Calculated properties

Q: What does LDA give for Mg₂BaP₂O₈ (R3̄)?
A: The ε_∞ (isotropic average) is 2.880, the static refractive index n(0) averaged over directions is 1.697 and the birefringence (n_e − n_o) is 0.000.

Q: What does LDA give for WLiRbO₄ (I4̄) (-3.6% axial strain along [001] at fixed cross-section)?
A: The lowest Γ-point phonon frequency excluding acoustic modes (imaginary reported as negative) is 89.34 cm^-1.